Computed values

Compound  Symmetry  Case  Theory  Result
alpha-arsenic(III) telluride  #12  (001) plane strained biaxially by -2%  PET-MAD-S 1.6+D3(BJ) (machine-learned potential)  E<sub>strain</sub> 3.613 meV atom⁻¹; average in-plane stress (tensile positive) -1.041 GPa
MgGaAlSeS<sub>2</sub>Te  #1  under biaxial strain of +1.6% in the (001) plane, other dimensions fixed  r2SCAN+SOC  E<sub>strain</sub> 3.446 meV atom⁻¹; average in-plane stress (tensile positive) 1.302 GPa
monoclinic arsenic(III) selenide  -  (010) plane strained biaxially by +1.5%  rVV10  E<sub>strain</sub> 2.442 meV atom⁻¹; average in-plane stress (tensile positive) 0.960 GPa
Sc<sub>3</sub>InN<sub>4</sub>  #123  under uniaxial strain of +1.5% in the [001] direction  DFT-LDA  E<sub>strain</sub> 2.407 meV atom⁻¹; uniaxial stress (tension positive) 4.457 GPa
tetragonal zircon bismuth orthovanadate  -  (001) plane strained biaxially by +0.75%  PET-OMAD-S (machine-learned potential)  E<sub>strain</sub> 0.911 meV atom⁻¹; average in-plane stress (tensile positive) 1.343 GPa
CdZn<sub>2</sub>S<sub>2</sub>Se  #21  (001) plane strained biaxially by +0.5%  PET-MAD-S 1.6 (machine-learned potential)  E<sub>strain</sub> 0.335 meV atom⁻¹; average in-plane stress (tensile positive) 0.542 GPa
Ni<sub>2</sub>CuSn  #139  under biaxial strain of +2% in the (001) plane, other dimensions fixed  PET-MAD-S 1.6 (machine-learned potential)  E<sub>strain</sub> 9.013 meV atom⁻¹; average in-plane stress (tensile positive) 5.323 GPa
Na<sub>3</sub>HF<sub>2</sub>  #71  under uniaxial strain of -0.8% in the [001] direction  DFT (PBEsol)  E<sub>strain</sub> 0.165 meV atom⁻¹; uniaxial stress (tension positive) -0.518 GPa
MgHgO<sub>2</sub>  #166  [0001] axis strained by +2.4%, remaining dimensions unchanged  vdW-DF-C09  E<sub>strain</sub> 9.275 meV atom⁻¹; uniaxial stress (tension positive) 9.023 GPa
Pb<sub>3</sub>S<sub>2</sub>Se  #15  under biaxial strain of -2.4% in the (001) plane, other dimensions fixed  DFT-LDA  E<sub>strain</sub> 12.57 meV atom⁻¹; average in-plane stress (tensile positive) -3.509 GPa
Mg<sub>3</sub>ZnO<sub>4</sub>  #12  (100) plane strained biaxially by +0.75%  r2SCAN meta-GGA  E<sub>strain</sub> 1.250 meV atom⁻¹; average in-plane stress (tensile positive) 2.990 GPa
MgInGa<sub>4</sub>S<sub>8</sub>  #216  under uniaxial strain of -3% in the [111] direction  CHGNet 0.3.0 (machine-learned potential)  E<sub>strain</sub> 2.890 meV atom⁻¹; uniaxial stress (tension positive) -1.405 GPa
W<sub>2</sub>OF<sub>8</sub>  #12  (001) plane strained biaxially by +2.4%  r2SCAN+rVV10  E<sub>strain</sub> 1.084 meV atom⁻¹; average in-plane stress (tensile positive) 0.460 GPa
stannite CZGSe  #121  (001) plane strained biaxially by +2%  r2SCAN meta-GGA  E<sub>strain</sub> 4.238 meV atom⁻¹; average in-plane stress (tensile positive) 1.530 GPa
ZrTiS<sub>6</sub>  #6  shear strain of +3.6% between the [010] and [001] directions  PET-OMat-S+D3(BJ) (machine-learned potential)  E<sub>strain</sub> 2.089 meV atom⁻¹; shear stress 0.966 GPa
InGaN<sub>2</sub>  #166  (10-10) plane strained biaxially by -0.8%  DFT (PBEsol)  E<sub>strain</sub> 1.737 meV atom⁻¹; average in-plane stress (tensile positive) -2.823 GPa
BaCu2O2  I41/amd  +4.5% shear strain between [001] and [100]  DFT (PBEsol)  E<sub>strain</sub> 1.735 meV atom⁻¹; shear stress 0.778 GPa
B3 beryllium telluride  -  shear strain of +1.5% between the [110] and [001] directions  DFT (PBEsol)  E<sub>strain</sub> 0.786 meV atom⁻¹; shear stress 0.762 GPa
In<sub>6</sub>P<sub>3</sub>AsSb<sub>2</sub>  #156  under uniaxial strain of -1.5% in the [1-100] direction  DFT-LDA  E<sub>strain</sub> 1.229 meV atom⁻¹; uniaxial stress (tension positive) -1.012 GPa
Al<sub>2</sub>AsSb  #115  under uniaxial strain of -1% in the [110] direction  PBEsol+D3(BJ)  E<sub>strain</sub> 0.498 meV atom⁻¹; uniaxial stress (tension positive) -0.596 GPa
tungsten telluride  #160  under biaxial strain of +3% in the (0001) plane, other dimensions fixed  DFT-LDA  E<sub>strain</sub> 22.23 meV atom⁻¹; average in-plane stress (tensile positive) 4.708 GPa
HfZrPtS<sub>6</sub>  #156  under biaxial strain of +2.25% in the (0001) plane, other dimensions fixed  DFT-LDA  E<sub>strain</sub> 12.48 meV atom⁻¹; average in-plane stress (tensile positive) 4.354 GPa
ScGaN<sub>2</sub>  #156  under uniaxial strain of -3% in the [1-100] direction  DFT (PBEsol)  E<sub>strain</sub> 6.518 meV atom⁻¹; uniaxial stress (tension positive) -5.207 GPa
B3 zinc(II) oxide  -  under uniaxial strain of +2.4% in the [001] direction  rSCAN  E<sub>strain</sub> 1.360 meV atom⁻¹; uniaxial stress (tension positive) 1.556 GPa